Simulation summary

Ba2Sr3BiCuTi5O18 (#143) was studied in r2SCAN, where its density equals 6.05 g/cm3, its energy relative to competing phases equals 45 meV per atom and its cohesive energy of the solid equals 5.99 eV/atom. CsK3Sn2Cl8 (P1) was studied in r2SCAN+rVV10, where its density equals 3.05 g/cm3, its energy relative to competing phases equals 16 meV per atom and its cohesive energy of the solid equals 3.35 eV/atom. Within r2SCAN, SrBeF4 (#141) is found to have a density of 3.48 g/cm3, an energy relative to competing phases of 28 meV per atom and a cohesive energy of the solid of 5.42 eV/atom. Within r2SCAN+rVV10, Hf4Nb8InSi12Sb8Te4 (#65) is found to have a density of 7.61 g/cm3, an energy relative to competing phases of 38 meV per atom, a cohesive energy of the solid of 5.26 eV/atom and a DOS at EF of 0.24 per eV per atom. Within r2SCAN+U, Co2Pt3O8 (#166) is found to have a density of 9.10 g/cm3 and an energy relative to competing phases of 132 meV per atom. Within r2SCAN+rVV10, BaAg2GeS4 (#121) is found to have a density of 4.95 g/cm3 and an energy relative to competing phases of -31 meV per atom. When it is measured, the density is 4.93 g/cm³ (tetragonal, calculated from X-ray cell). Within r2SCAN, LiNi16Si24Te8 (#166) is found to have a density of 5.54 g/cm3, an energy relative to competing phases of 74 meV per atom, a cohesive energy of the solid of 4.52 eV/atom and a DOS at EF of 0.42 per eV per atom. Co3NiPt5 (#44) was studied in r2SCAN, where its density equals 16.45 g/cm3, its energy relative to competing phases equals 15 meV per atom, its cohesive energy of the solid equals 5.38 eV/atom and its DOS at EF equals 0.68 per eV per atom. KY2CuS4 (Cmcm) was studied in r2SCAN+rVV10, where its density equals 3.79 g/cm3, its energy relative to competing phases equals -23 meV per atom and its cohesive energy of the solid equals 5.20 eV/atom. TaPd24Cu2Zn10Al11 (#164) was studied in r2SCAN, where its density equals 9.33 g/cm3, its energy relative to competing phases equals 37 meV per atom, its cohesive energy of the solid equals 4.19 eV/atom and its DOS at EF equals 0.39 per eV per atom. Ti35N36 (#156) was studied in PBEsol, where its density equals 5.49 g/cm3, its energy relative to competing phases equals 22 meV per atom and its DOS at EF equals 0.40 per eV per atom. Ca9As2S6 (#162) was studied in r2SCAN, where its density equals 2.66 g/cm3, its energy relative to competing phases equals 69 meV per atom and its cohesive energy of the solid equals 4.56 eV/atom. Ac2TeS2 (#164) was studied in r2SCAN+rVV10, where its density equals 6.48 g/cm3, its energy relative to competing phases equals -35 meV per atom and its cohesive energy of the solid equals 5.65 eV/atom. Within r2SCAN+rVV10, Ba2Mg2Sb2Te (#166) is found to have a density of 4.68 g/cm3, an energy relative to competing phases of 4 meV per atom and a cohesive energy of the solid of 3.60 eV/atom. MnPd5Cd4 (#123) was studied in r2SCAN, where its density equals 10.43 g/cm3, its energy relative to competing phases equals 7 meV per atom, its cohesive energy of the solid equals 3.27 eV/atom and its DOS at EF equals 0.24 per eV per atom. Within r2SCAN+rVV10, RbAlTe2 (#140) is found to have a density of 4.53 g/cm3, an energy relative to competing phases of -86 meV per atom and a cohesive energy of the solid of 3.36 eV/atom. Within r2SCAN+rVV10, RaB2O4 (#60) is found to have a density of 5.00 g/cm3, an energy relative to competing phases of 25 meV per atom and a cohesive energy of the solid of 6.53 eV/atom. ThHf2N2 (#166) was studied in r2SCAN, where its density equals 12.66 g/cm3, its energy relative to competing phases equals 93 meV per atom, its cohesive energy of the solid equals 7.09 eV/atom and its DOS at EF equals 0.61 per eV per atom. LaPtAs (#194) was studied in r2SCAN, where its density equals 10.04 g/cm3, its energy relative to competing phases equals -62 meV per atom, its cohesive energy of the solid equals 5.63 eV/atom and its DOS at EF equals 0.21 per eV per atom. Y2Se3 (#12) was studied in r2SCAN+rVV10, where its density equals 4.84 g/cm3, its energy relative to competing phases equals -69 meV per atom and its cohesive energy of the solid equals 5.54 eV/atom. Experiment gives Y2Se3 (Fddd) a density of 5.13 g/cm³. Within r2SCAN+rVV10, N3SO2F (#9) is found to have a density of 2.18 g/cm3, an energy relative to competing phases of 343 meV per atom and a cohesive energy of the solid of 3.94 eV/atom. Within r2SCAN, TiCoNiAl (F-43m) is found to have a density of 6.37 g/cm3, a cohesive energy of the solid of 5.04 eV/atom and a DOS at EF of 0.213 per eV per atom. Within r2SCAN, KNaGe2O3 (R32) is found to have a density of 3.56 g/cm3, an energy relative to competing phases of 86 meV per atom and a cohesive energy of the solid of 4.18 eV/atom. Within r2SCAN, NdScGe (#139) is found to have a density of 5.83 g/cm3, an energy relative to competing phases of -47 meV per atom and a DOS at EF of 0.49 per eV per atom. Na17Li3H2(CH3)2(CN2)8 (#1) was studied in r2SCAN+rVV10, where its density equals 1.99 g/cm3, its energy relative to competing phases equals 47 meV per atom and its cohesive energy of the solid equals 4.14 eV/atom. Within r2SCAN, ZnAlON (#26) is found to have a density of 4.61 g/cm3, an energy relative to competing phases of -10 meV per atom and a cohesive energy of the solid of 4.87 eV/atom. Within r2SCAN+rVV10, Ba3Ge4Te (R3c) is found to have a density of 4.98 g/cm3, an energy relative to competing phases of 86 meV per atom and a cohesive energy of the solid of 4.10 eV/atom. BAsSe3 (#14) was studied in r2SCAN+rVV10, where its density equals 4.09 g/cm3, its energy relative to competing phases equals 58 meV per atom and its cohesive energy of the solid equals 3.60 eV/atom. HfMnHg2 (#129) was studied in r2SCAN, where its density equals 13.14 g/cm3, its energy relative to competing phases equals 83 meV per atom, its cohesive energy of the solid equals 2.65 eV/atom and its DOS at EF equals 0.42 per eV per atom. Within r2SCAN+U, LiFeAs2O7 (#5) is found to have a density of 4.19 g/cm3 and an energy relative to competing phases of -15 meV per atom. Within r2SCAN, Na3LiSn2O6 (#12) is found to have a density of 4.94 g/cm3, an energy relative to competing phases of -8 meV per atom and a cohesive energy of the solid of 4.33 eV/atom. YZrGe2 (#38) was studied in r2SCAN+rVV10, where its density equals 6.61 g/cm3, its energy relative to competing phases equals 49 meV per atom, its cohesive energy of the solid equals 5.52 eV/atom and its DOS at EF equals 0.35 per eV per atom.